First-principles data

r2SCAN+rVV10 run on Sb3 Te1 [No. 25] finished: interband ε2 (0.5 eV) = 97, interband ε2 (0.75 eV) = 96, interband ε2 (1 eV) = 49, interband ε2 (1.25 eV) = 62, interband ε2 (1.5 eV) = 33, interband ε2 (2 eV) = 17
r²SCAN run on Au1 Ba1 In6 [No. 123] finished: electrons per atom (filled shells, In 5p) = 2.2, band centre from the Fermi level (filled shells, In 5p) = -3.12 eV
r²SCAN run on Nb1 O6 Ra2 Yb1 [No. 225] finished: energy above hull = 0.0 meV/atom, cohesive energy = 6.08 eV/atom, density = 8.85 g/cm³, formation energy with spin-orbit coupling = -3.244 eV/atom
r2SCAN+rVV10 shifted to the HSE06 gap run on Cs2NaZrI6 [C2/m] finished: refractive index at long wavelengths = 1.97, electronic permittivity = 3.89, refractive index at 589 nm = 1.95, birefringence at long wavelengths = 0.026, birefringence at 589 nm = 0.110, onset of direct absorption at 1 per μm = 1.47 eV
r2SCAN+rVV10 run on Ag1 In1 Sc2 Te4 [No. 63] finished: plasma frequency = 0.28 eV, rms Fermi velocity = 1.91 ×10⁵ m/s, lowest plasma frequency = 0.21 eV, highest plasma frequency = 0.35 eV, resistivity times mean free path along best axis = 862 ×10⁻¹⁶ Ω m²
r2SCAN+rVV10 run on Cl12 La7 Tl1 [No. 148] finished: mean Bader basin volume (La) = 23.9 Å³, mean Bader basin volume (Tl) = 38.9 Å³, mean Bader basin volume (Cl) = 33.2 Å³
r²SCAN run on Mo4 Ti4 V3 [No. 12] finished: plasma frequency = 3.21 eV, rms Fermi velocity = 2.56 ×10⁵ m/s, resistivity times mean free path = 13.6 ×10⁻¹⁶ Ω m², lowest plasma frequency = 2.17 eV, highest plasma frequency = 4.25 eV, resistivity times mean free path along best axis = 8.19 ×10⁻¹⁶ Ω m²
r2SCAN+rVV10 run on Br4 Cu1 La1 [No. 15] finished: field gradient Vzz (La) = 8.81 ×10²¹ V/m², field gradient's asymmetry (La) = 0.13, quadrupole coupling size (La) = 43.9 MHz, highest NQR line (La) = 9.38 MHz, field gradient Vzz (Cu) = 1.55 ×10²¹ V/m², field gradient's asymmetry (Cu) = 0.49
r²SCAN run on B4 Ca1 Mo1 [No. 191] finished: bulk modulus = 202 GPa
r2SCAN shifted to the HSE06 gap run on F7 Li1 Yb2 [No. 35] finished: refractive index at long wavelengths = 1.36, electronic permittivity = 1.85, refractive index at 589 nm = 1.36, birefringence at long wavelengths = 0.009, birefringence at 589 nm = 0.009, Abbe number = 140
r²SCAN run on Ge2 Ni4 Sr1 [No. 140] finished: wavelength (dip in reflectance) = 400 nm, reflectance (dip in reflectance) = 34 %
r²SCAN run on Gd4BC2Br3 [P21/m] finished: unscreened plasma energy of free electrons = 1.86 eV, least unscreened plasma energy over polarisations = 0.45 eV, lowest plasmon = 16.67 eV, sunlight absorbed by an opaque piece = 73 %, daylight through a 10 nm film = 62 %, width of hyperbolic range = 0.15 eV
r2SCAN shifted to the HSE06 gap run on Ge1 Lu2 O5 [No. 14] finished: onset of direct absorption at 1 per μm = 5.54 eV, calculated onset above band gap = 0.07 eV, onset of direct absorption at 10 per μm = 6.61 eV, direct absorption at 589 nm = 0.00 per μm, efficiency of an ideal solar cell 0.5 μm thick by direct absorption = 0.0 %
HSE06 run on C13H11ClN2O2 [P-1] finished: calculated least direct gap = 2.53 eV, calculated band gap with spin-orbit coupling = 2.50 eV
r²SCAN run on Au3 Ga1 La2 [No. 25] finished: colour CIELAB (L*) = 78, colour CIELAB (a*) = 0.00, colour CIELAB (b*) = 9, colour CIELAB (C*) = 9
r2SCAN+rVV10 run on ordered BaTe0.5S0.5 [No. 123] finished: electron mass (in the ab plane) = 0.31 m_e, electron mass (along c) = 0.95 m_e
r²SCAN run on double perovskite La2MgSnO6 finished: gap slope with pressure = 55.8 meV/GPa, calculated gap slope with log volume = -8.21 eV, calculated least direct gap slope with log volume = -8.70 eV, hydrostatic bulk modulus = 147 GPa
r²SCAN run on LiY4S5 [I4/m] finished: formation energy = -2.23 eV per atom
r2SCAN shifted to the HSE06 gap run on Ca3SnS4 [P4/mmm] finished: refractive index at 589 nm (across c) = 3.27, refractive index at 589 nm (along c) = 2.71
r²SCAN run on Ir1 O9 Sc2 Sr3 [No. 164], 193Ir nuclear gamma resonance (NGR) spectrum finished: isomer shift against Ir metal (Ir) = 1.02 mm/s
r²SCAN run on F6 In1 Rb1 Zr1 [No. 163] finished: electron effective mass = 0.67 electron masses
r²SCAN run on MnRu5Si4 [P4/mmm] finished: nearest neighbours (Ru–Si) = 2.45 Å, nearest neighbours (Mn–Ru) = 2.65 Å
r²SCAN run on Mg1 Pd2 Ta1 [No. 123] finished: states at Fermi level with spin-orbit coupling = 0.50 per eV per atom
r²SCAN run on Mn1 Se4 Ti2 [No. 12] finished: elastic constant (C11) = 107 GPa, elastic constant (C12) = 30.9 GPa, elastic constant (C13) = 34.8 GPa, elastic constant (C22) = 131 GPa, elastic constant (C23) = 37.5 GPa, elastic constant (C33) = 117 GPa